Calculated properties

Crystal  Space group  Case  Theory  Result
BaVS3  Cmc21  (110) surface, 23.0 Å film  AM05  DOS near E$_F$ (about ±0.2 eV) 0.627 states/eV per atom; spin polarization P close to the Fermi level 76.76 %; largest local magnetic moment (spin contribution) 0.569 μ_B
SrMgZn$_2$Ge$_2$(11$\bar{2}$0) slab  P$\bar{3}$m1, #164  4.3 Å thick film  DFT (PBEsol)  DOS near E$_F$ (about ±0.2 eV) 0.175 states/eV per atom
Ca$_3$Zn(010) slab  Pnma, #62  9.9 Å thick film  DFT (r2SCAN)  DOS near E$_F$ (about ±0.2 eV) 1.024 states/eV per atom
IrB$_3$(11$\bar{2}$0) slab  P$\bar{6}$m2, #187  8.7 Å thick film  DFT (LDA)  DOS near E$_F$ (about ±0.2 eV) 0.417 states/eV per atom